ZrTiCSe (space group R3m, #160) by PBEsol → elastic Debye temperature 587.1 K
Be2CdZnTe4 (space group P3m1) by HISS+SOC → elastic Debye temperature 248.2 K
Sc2HfAu (space group P4/mmm, #123) by HSE06 → elastic Debye temperature 285.5 K
Ga3Al2N4As (space group Cm, #8) by SevenNet-l3i5 (machine-learned potential) → elastic Debye temperature 496.9 K
ordered InP0.875As0.125 (space group R3m, #160) by PBEsol → elastic Debye temperature 285.9 K
Zr2GaSi2 (space group C2/c) by PBEsol → elastic Debye temperature 405.2 K
CaWO4 (space group P2/c, #13) by r2SCAN → elastic Debye temperature 346.3 K; vs lab value: CaWO4 (tetragonal, I41/a): Debye temperature = 349.1 K (293 K, from elastic constants, Hill average of measured adiabatic single-crystal elastic constants)
NaICl (space group P1) by HSE06 → elastic Debye temperature 113.2 K
Pb2CuS3 (space group Immm) by HSE06 → elastic Debye temperature 223.8 K
SrMgZn2F8 (space group Cmmm) by PBEsol → elastic Debye temperature 384.8 K
Ti2Nb2N3 (space group C2/m, #12) by PBEsol → elastic Debye temperature 653.5 K
LaLu4AgS8 (space group R3m) by PBEsol → elastic Debye temperature 208.8 K